DFT results

crystal, symmetry, case, functional, remark, result
IrCo8, I4/mmm, -, DFT (PBEsol), without LO-TO splitting, highest optical phonon frequency at Γ 285 cm⁻¹
VNi2Zn3, "P4/mmm, no. 123", lattice parameters set to NbNi2Zn3 values, r2SCAN-L, -, electronic DOS in a window of about ±0.2 eV centered on the Fermi energy 0.615 states/eV per atom
LaRh2Ga2, "P4/nmm, no. 129", -, DFT (PBEsol), -, ΔEf -0.8 eV/atom
Sr2GeS4, P21/m, -, DFT-LDA, -, calculated band gap 2.2 eV
MgTiN2, "I41/amd, no. 141", -, DFT (PBEsol), -, mean atomic volume 10 Å3/atom
B5N4P, "Imm2, no. 44", -, PET-MAD-S 1.6 (machine-learned potential), -, ΔEf -0.8 eV/atom
Mn2Fe4SiGe, "P4/mmm, no. 123", -, DFT (PBEsol), -, min. optical phonon freq. at Γ (imag. as negative) 157.0 cm⁻¹
NdAuIn3, "I4mm, no. 107", lattice parameters set to NdCuIn3 values, r2SCAN meta-GGA, -, net spin moment 0.7 μ_B/atom
Mg2HgCdTe4, "P3m1, no. 156", -, HSE06 hybrid DFT, -, ΔEf -0.7 eV/atom
C2HgN2Se2, "P21/c, no. 14", "[010] axis strained by -3%, remaining dimensions unchanged", rVV10, -, electron effective mass 0.90 m_e
RbMg4Sb3, "P4/mmm, no. 123", uniaxial strain ∥ [001]: -1%, DFT (PBEsol), -, calculated band gap 0.7 eV
Ta2Ru2Al, "P4/mbm, no. 127", -, r2SCAN meta-GGA, -, mean atomic volume 16 Å3/atom
C6H4F4Br2N2, P-1, -, rVV10, -, ΔEf -0.5 eV/atom
CaPdSi2Ge, "I4mm, no. 107", -, optB88-vdW, -, electronic DOS in a window of about ±0.2 eV centered on the Fermi energy 0.327 states/eV per atom
MgZn3STe3, "R3m, no. 160", -, HSE06 hybrid DFT, -, calculated band gap 1.6 eV
Ti3Pt2NiSi3, "P3m1, no. 156", uniaxial strain ∥ [11-20]: -1%, LAK, -, calculated band gap 1.0 eV